Task: estimate the r²SCAN result for amorphous Al55Ba25Zr20 oxide (remark: a learned potential made the glass).
Answer: dielectric constant κ (static) 11.8